DFT results

bare (111) face of copper, reaction [C4H3S]* + HfCp(NMe2)3 → NMe2* + [C4H3S]Hf(C5H5)(NMe2)2* (HfCp(NMe2)3 = (cyclopentadienyl)tris(dimethylamido)hafnium) at a full inhibitor layer of thiophene (bound by thiophene → C4H3S* + ½ H2; 4.7 per nm²), simulation cell cross-section 1.48 nm²; rev-vdW-DF2//r2SCAN+rVV10 (remark: not checked against measurements; a structure isn't fully relaxed; from a constrained structure, not a true saddle); ΔETS (vs. separated reactants) 3.41 eV; activation energy from the adsorbed state 3.96 eV
Si₀.₅Ge₀.₅(100)-(2×1) slab with one H adsorbed on each atom of the surface dimers, bis(ethylcyclopentadienyl)ruthenium adsorbed, simulation cell cross-section 1.22 nm²; r2SCAN+rVV10 (remark: one random arrangement of the alloy); minimum adsorbate–surface H–H distance 2.23 Å
α-cristobalite SiO2(101) with 4.9 Cl per nm², bis(cyclopentadienyl)ruthenium adsorbed, 1.63 nm² cell; transition-state theory on HSE06-D3(BJ)//r2SCAN+rVV10 (remark: not checked against measurements); Arrhenius activation energy of molecular desorption at 250 °C 0.43 eV; base-10 logarithm of the rate constant for desorption of the intact molecule in s⁻¹ at 150 °C 11.1; base-10 logarithm of the rate constant for desorption of the intact molecule in s⁻¹ at 250 °C 12.1; base-10 logarithm of the rate constant for desorption of the intact molecule in s⁻¹ at 350 °C 12.8
Si(100)-2×1:Cl, with a single Cl on every dimer atom, reaction Cl* + HfCp(NMe2)3 → NMe2* + Hf(C5H5)Cl(NMe2)2 (HfCp(NMe2)3 = (cyclopentadienyl)tris(dimethylamido)hafnium), simulation cell cross-section 1.18 nm²; HSE06-D3(BJ)//r2SCAN+rVV10 (remark: not checked against measurements); reaction energy to the adsorbed products, relative to the separated reactants -1.42 eV; ΔEr for non-interacting reactants going to non-interacting products -0.88 eV; gaseous product desorption energy 0.54 eV
clean (100)-oriented TiN surface, reaction [C7H5O2]* + Ru(tmm)(CO)3 → [C7H5O2]Ru(tmm)(CO)2* + CO (Ru(tmm)(CO)3 = tricarbonyl(trimethylenemethane)ruthenium) at a full inhibitor layer of benzoic acid (bound by PhCOOH → C7H5O2* + ½ H2; 5.6 per nm²), less one molecule per cell,, cell footprint 1.78 nm², gas pressure set to 10 Pa; transition-state theory on r2SCAN+rVV10 (remark: not checked against measurements; from a constrained structure, not a true saddle; with estimated vibrations); log10 of the frequency factor for reaction of the adsorbed molecule in s⁻¹ at 250 °C 11.3; log k (base 10, k in s⁻¹) for the surface reaction from the adsorbed state at 250 °C -56.5
model of the native oxide film on cobalt, wurtzite CoO(0001) with bridging OH at a surface density of 5.7 nm⁻², reaction [C4H9S]* + MoO2Cl2 → Cl* + [C4H9S]MoO2Cl at a full inhibitor layer of butanethiol (bound by BuSH + OH* → C4H9S* + H2O; 5.7 per nm²), less one molecule per cell,, simulation cell cross-section 1.40 nm²; rev-vdW-DF2//r2SCAN+rVV10 (remark: not checked against measurements; from a constrained structure, not a true saddle; its electronic state is in doubt; the top may be a constrained point on the way into the layer; this method nearly closes the oxide's gap); ΔETS (vs. separated reactants) 0.58 eV
amorphous HfO₂ with an OH density of 6.7 per nm², holding the product of O-H* + WF₆ → O-WF₅* + HF, reaction WF5* + H2 → WHF4* + HF, simulation cell cross-section 1.19 nm²; r2SCAN+rVV10 (remark: one patch of a glass that a learned potential made; the precursor's own reaction is doubtful); H–F separation at the saddle point for the bond that forms 1.14 Å; W–H separation at the saddle point for the bond that forms 1.85 Å; transition-state distance of the cleaved H-H bond 1.01 Å; dTS(W–F) of the bond cleaved in the reaction 2.33 Å; lower limit on the imaginary-mode wavenumber at the TS 426 cm^-1; zero-point correction to the activation energy measured from the separated reactants 0.14 eV
hydroxylated wurtzite ZnO(0001), with 5.6 bridging OH per nm², reaction Ru(tmm)(CO)3 → RuC7H6O3* (in which the surface's O-H bond parts; Ru(tmm)(CO)3 = tricarbonyl(trimethylenemethane)ruthenium) at a full inhibitor layer of (dimethylamino)trimethylsilane (bound by SiMe3(NMe2) + H* → SiC3H9* + C2H7N; 2.8 per nm²), less one molecule per cell,, 1.44 nm² cell, gas at 10 Pa; transition-state theory on r2SCAN+rVV10 (remark: not checked against measurements; other bonds change too; the polar slab has an unscreened field; the product can fall back, so it assumes a further step that takes 1 s; with estimated vibrations); base-10 logarithm of the per-site net rate in s⁻¹ at 150 °C, assuming no competing reactions -1.8; base-10 logarithm of the per-site net rate in s⁻¹ at 250 °C, assuming no competing reactions -4.3; base-10 logarithm of the per-site net rate in s⁻¹ at 350 °C, assuming no competing reactions -6.1